1. orthorhombic Al5As3Se3 (Pmm2): r²SCAN incompressibility 52 GPa
2. hexagonal AuTaS2 (P-6m2): r²SCAN incompressibility 122 GPa
3. orthorhombic Sc2CoAuGa4 (Amm2): r²SCAN incompressibility 116 GPa
4. tetragonal BaMg2Ge2 (I4/mmm): r²SCAN incompressibility 48 GPa
5. monoclinic Li2In2SiS6 (Cc): r²SCAN incompressibility 30 GPa
6. rhombohedral BaHfAs2 (R-3m): r2SCAN+rVV10 incompressibility 72 GPa
7. tetragonal TiPt5Ga (P4/mmm): r²SCAN incompressibility 217 GPa
8. orthorhombic Y3Pd4Ga4 (Immm): r²SCAN incompressibility 108 GPa
9. hexagonal Ca2Zn6Ge3 (P-62m): r²SCAN incompressibility 68 GPa
10. hexagonal Ni6ZnGe (P-6m2): r²SCAN incompressibility 201 GPa
11. C18H22N4O6 (P-1): r2SCAN+rVV10 incompressibility 15 GPa
12. monoclinic Y4Au2In5 (P2/m): r²SCAN incompressibility 68 GPa